Calculations on gaseous YI2 (name: yttrium diiodide) with binary-encounter-Bethe (BEB) theory on G0W0 levels//ωB97X-D3(BJ) (remark: not checked against measurements) yield a peak total electron-impact ionisation cross-section of 17.0 Å² and an electron energy E$_{max}$ at peak ionization cross section of 50 eV.
With binary-encounter-Bethe (BEB) theory on G0W0 levels//ωB97X-D3(BJ), we obtain for gaseous RuCl2(CO)3 (name: tricarbonyldichlororuthenium) (remark: not checked against measurements) a peak total electron-impact ionisation cross-section of 21.0 Å² and an electron energy E$_{max}$ at peak ionization cross section of 80 eV.
With binary-encounter-Bethe (BEB) theory on G0W0 levels//ωB97X-D3(BJ), we obtain for gaseous NbCl4 (name: niobium tetrachloride) (remark: not checked against measurements) a peak total electron-impact ionisation cross-section of 18.0 Å² and an electron energy E$_{max}$ at peak ionization cross section of 69 eV.
Calculations on gaseous SiMe2(NEt2) (name: (diethylamido)dimethylsilicon) with binary-encounter-Bethe (BEB) theory on Hartree-Fock orbitals with an ωB97M-V threshold (remark: this method missed its lab check) yield a peak total electron-impact ionisation cross-section of 22.1 Å².
Calculations on gaseous SbCl2(OMe) (name: dichloro(methoxo)antimony) with binary-encounter-Bethe (BEB) theory on Hartree-Fock orbitals with an ωB97M-V threshold (remark: this method missed its lab check) yield a peak total electron-impact ionisation cross-section of 13.9 Å².
Calculations on gaseous RuH2(CO)2 (name: dicarbonyldihydridoruthenium) with binary-encounter-Bethe (BEB) theory on G0W0 levels//ωB97X-D3(BJ) (remark: not checked against measurements) yield a peak total electron-impact ionisation cross-section of 13.5 Å² and an electron energy E$_{max}$ at peak ionization cross section of 81 eV.
Calculations on gaseous Hf(MeCp)Me (name: methyl(methylcyclopentadienyl)hafnium) with binary-encounter-Bethe (BEB) theory on G0W0 levels//ωB97X-D3(BJ) (remark: not checked against measurements; spin-contaminated) yield a peak total electron-impact ionisation cross-section of 25.0 Å² and an electron energy E$_{max}$ at peak ionization cross section of 65 eV.
With binary-encounter-Bethe (BEB) theory on G0W0 levels//ωB97X-D3(BJ), we obtain for gaseous ZrCl(OH)2 (name: chlorodihydroxozirconium) (remark: not checked against measurements) a peak total electron-impact ionisation cross-section of 12.6 Å² and an electron energy E$_{max}$ at peak ionization cross section of 76 eV.
Calculations on gaseous SiH2(NMe2) (name: (dimethylamido)dihydridosilicon) with binary-encounter-Bethe (BEB) theory on Hartree-Fock orbitals with an ωB97M-V threshold (remark: this method missed its lab check) yield a peak total electron-impact ionisation cross-section of 11.8 Å².
With binary-encounter-Bethe (BEB) theory on Hartree-Fock orbitals with an ωB97M-V threshold, we obtain for gaseous HOBr (name: hypobromous acid) (remark: this method missed its lab check) a peak total electron-impact ionisation cross-section of 5.63 Å².
Calculations on gaseous B(allyl)Cl2 (name: (allyl)dichloroborane) with binary-encounter-Bethe (BEB) theory on G0W0 levels//ωB97X-D3(BJ) (remark: this method missed its lab check) yield a peak total electron-impact ionisation cross-section of 16.3 Å².
Calculations on gaseous SnMe3(tBu) (name: (tert-butyl)trimethyltin) with binary-encounter-Bethe (BEB) theory on G0W0 levels//ωB97X-D3(BJ) (remark: this method missed its lab check) yield a peak total electron-impact ionisation cross-section of 26.3 Å².
With binary-encounter-Bethe (BEB) theory on G0W0 levels//ωB97X-D3(BJ), we obtain for gaseous Co(CO)2(NO)(py) (name: dicarbonyl(nitrosyl)(pyridine)cobalt) (remark: not checked against measurements; spin-contaminated) a peak total electron-impact ionisation cross-section of 26.6 Å² and an electron energy E$_{max}$ at peak ionization cross section of 88 eV.
With binary-encounter-Bethe (BEB) theory on G0W0 levels//ωB97X-D3(BJ), we obtain for gaseous SiCl2(OMe) (name: dichloro(methoxo)silicon) (remark: this method missed its lab check) a peak total electron-impact ionisation cross-section of 14.2 Å².
Calculations on gaseous Si(SiH3)F3 (name: trifluoro(silyl)silane) with binary-encounter-Bethe (BEB) theory on G0W0 levels//ωB97X-D3(BJ) (remark: this method missed its lab check) yield a peak total electron-impact ionisation cross-section of 9.69 Å².
Calculations on gaseous InCl3(CO) (name: carbonyltrichloroindium) with binary-encounter-Bethe (BEB) theory on G0W0 levels//ωB97X-D3(BJ) (remark: this method missed its lab check) yield a peak total electron-impact ionisation cross-section of 16.5 Å².
With binary-encounter-Bethe (BEB) theory on G0W0 levels//ωB97X-D3(BJ), we obtain for gaseous TiF4(NMe3) (name: tetrafluoro(trimethylamine)titanium) (remark: not checked against measurements) a peak total electron-impact ionisation cross-section of 18.4 Å² and an electron energy E$_{max}$ at peak ionization cross section of 96 eV.
With binary-encounter-Bethe (BEB) theory on G0W0 levels//ωB97X-D3(BJ), we obtain for gaseous NBr (name: nitrogen monobromide) (remark: this method missed its lab check) a peak total electron-impact ionisation cross-section of 5.62 Å².
Calculations on gaseous SbMe2(NCO) (name: (isocyanato)dimethylantimony) with binary-encounter-Bethe (BEB) theory on Hartree-Fock orbitals with an ωB97M-V threshold (remark: this method missed its lab check) yield a peak total electron-impact ionisation cross-section of 13.8 Å².
With binary-encounter-Bethe (BEB) theory on G0W0 levels//ωB97X-D3(BJ), we obtain for gaseous SiH3OO (name: silylperoxyl radical) (remark: this method missed its lab check) a peak total electron-impact ionisation cross-section of 7.09 Å².
Calculations on gaseous GeMe3(OMe) (name: methoxytrimethylgermane) with binary-encounter-Bethe (BEB) theory on G0W0 levels//ωB97X-D3(BJ) (remark: this method missed its lab check) yield a peak total electron-impact ionisation cross-section of 18.0 Å².
With binary-encounter-Bethe (BEB) theory on Hartree-Fock orbitals with an ωB97M-V threshold, we obtain for gaseous SiMe3(iBu) (name: isobutyltrimethylsilane) (remark: this method missed its lab check) a peak total electron-impact ionisation cross-section of 22.6 Å².
With binary-encounter-Bethe (BEB) theory on G0W0 levels//ωB97X-D3(BJ), we obtain for gaseous Ru(N2) (name: (dinitrogen)ruthenium) (remark: not checked against measurements) a peak total electron-impact ionisation cross-section of 12.0 Å² and an electron energy E$_{max}$ at peak ionization cross section of 70 eV.
Calculations on gaseous CCl2I (name: dichloroiodomethyl radical) with binary-encounter-Bethe (BEB) theory on Hartree-Fock orbitals with an ωB97M-V threshold (remark: this method missed its lab check) yield a peak total electron-impact ionisation cross-section of 12.7 Å².
With binary-encounter-Bethe (BEB) theory on G0W0 levels//ωB97X-D3(BJ), we obtain for gaseous Mg(OEt) (name: ethoxomagnesium) (remark: this method missed its lab check) a peak total electron-impact ionisation cross-section of 11.4 Å².
Calculations on gaseous InH2(OiPr) (name: dihydrido(isopropoxo)indium) with binary-encounter-Bethe (BEB) theory on G0W0 levels//ωB97X-D3(BJ) (remark: this method missed its lab check) yield a peak total electron-impact ionisation cross-section of 16.0 Å².
With binary-encounter-Bethe (BEB) theory on Hartree-Fock orbitals with an ωB97M-V threshold, we obtain for gaseous B(SiH3)Cl2 (name: dichloro(silyl)borane) (remark: this method missed its lab check) a peak total electron-impact ionisation cross-section of 11.9 Å².
With binary-encounter-Bethe (BEB) theory on Hartree-Fock orbitals with an ωB97M-V threshold, we obtain for gaseous ZrH(vinyl)3 (name: hydridotrivinylzirconium) (remark: not checked against measurements) a peak total electron-impact ionisation cross-section of 19.6 Å² and an electron energy E$_{max}$ at peak ionization cross section of 70 eV.
Calculations on gaseous MoCl5(py) (name: pentachloro(pyridine)molybdenum) with binary-encounter-Bethe (BEB) theory on Hartree-Fock orbitals with an ωB97M-V threshold (remark: not checked against measurements; its ionization threshold is unsure) yield a peak total electron-impact ionisation cross-section of 30.1 Å² and an electron energy E$_{max}$ at peak ionization cross section of 75 eV.
With binary-encounter-Bethe (BEB) theory on G0W0 levels//ωB97X-D3(BJ), we obtain for gaseous V(OH)2 (name: dihydroxovanadium) (remark: not checked against measurements) a peak total electron-impact ionisation cross-section of 8.63 Å² and an electron energy E$_{max}$ at peak ionization cross section of 88 eV.
With binary-encounter-Bethe (BEB) theory on G0W0 levels//ωB97X-D3(BJ), we obtain for gaseous Sn(OH)(Me-amd) (name: (N,N'-dimethylacetamidinato)(hydroxo)tin) (remark: this method missed its lab check) a peak total electron-impact ionisation cross-section of 21.9 Å².
Calculations on gaseous TeCl(NHMe) (name: chloro(methylamido)tellurium) with binary-encounter-Bethe (BEB) theory on Hartree-Fock orbitals with an ωB97M-V threshold (remark: this method missed its lab check) yield a peak total electron-impact ionisation cross-section of 13.0 Å².